Calculated properties

## Dy on Ga2AsP (001)
r2SCAN meta-GGA results
interfacial energy γ: -3.53 J/m²

## junction between InSb and InGaSb (In content 87.5%) on a (001) In0.875Ga0.125Sb substrate
HSE06 + spin-orbit coupling results
CBO (In0.875Ga0.125Sb − InSb): -0.073 eV
VBO (InSb − In0.875Ga0.125Sb): 0.021 eV
theoretical Eg(InSb): 0.103 eV
theoretical Eg(In0.875Ga0.125Sb): 0.051 eV

## Mo2C on Si (111)
r2SCAN meta-GGA results
interfacial energy γ: 0.99 J/m²

## InSe (0001) [P-6m2] on CaF2 (111) [Fm-3m]
r2SCAN+rVV10 with HSE06 band edges results
VBO (InSe − CaF2): 4.02 eV
CBO (InSe − CaF2): -4.37 eV